An O atom (bonded to 1 In, 1 Ga and 2 Zn at 1.84 to 2.34 Å) in a-InGaZnO4 (low density, 5.53 g/cc) (defect-free, quenched sample 2) was studied in HSE06 on r2SCAN geometries (remark: such values missed their lab check; a learned potential made the glass), where its NQCC C_Q for ¹⁷O equals 3.77 MHz.